{"compound": "CsNa2PO4", "space_group": "I-42m", "method": "PBEsol", "static dielectric constant κ": 6.8}
{"compound": "ScCr2Ge2", "space_group": "I4/mmm, #139", "system": "ε_biax = -1% in the (001) plane", "method": "HSEsol", "V/N [Å³/atom]": 16.5}
{"compound": "Sr2CaNbO6", "space_group": "C2/m, #12", "method": "r2SCAN", "V/N [Å³/atom]": 14.5}
{"compound": "MnPb3S2Te2", "space_group": "R-3m", "method": "PET-OMat-S (machine-learned potential)", "V/N [Å³/atom]": 28.2}
{"compound": "MnPt2Al", "space_group": "Cmmm", "system": "+3% biaxial strain in the (010) plane", "method": "PBEsol", "remark": "not the ground state", "magnetic moment [Bohr magnetons per atom]": 1.06}
{"compound": "InScAl2N4", "space_group": "I-4m2, #119", "method": "HSE06+BSE", "n(589 nm) with excitonic effects": 2.606}
{"compound": "C4N5S3", "space_group": "P-1", "system": "+1% biaxial strain in the (100) plane", "method": "r2SCAN+D3(BJ)", "d_max from S to its first coordination shell [Å]": 1.726, "lattice strain perpendicular to the (100) planes [%]": -0.867}
{"compound": "A15 V3Sn", "system": "under uniaxial strain of -2.4% in the [111] direction", "method": "PBEsol", "electronic density of states near the Fermi level (within about 0.2 eV) [states/eV per atom]": 1.498, "total energy per atom referenced to zero strain [meV/atom]": 0.050, "axial stress under uniaxial loading (tensile positive) [GPa]": -0.876}
{"compound": "HfRuSi", "space_group": "P-62m, #189", "method": "HSE06", "electronic density of states near the Fermi level (within about 0.2 eV) [states/eV per atom]": 0.278}
{"compound": "Ag2HgSiO4", "space_group": "I-4, #82", "method": "r2SCAN", "V/N [Å³/atom]": 13.6}
{"compound": "CoB", "space_group": "Pnma, #62", "system": "ε_biax = +1.5% in the (100) plane", "method": "r2SCAN", "d_max from B to its first coordination shell [Å]": 2.131, "lattice strain perpendicular to the (100) planes [%]": -1.490}
{"compound": "RhSn4", "space_group": "P3_121, #152", "system": "at p = 1.5 GPa", "method": "r2SCAN", "electronic density of states near the Fermi level (within about 0.4 eV) [states/eV per atom]": 0.281}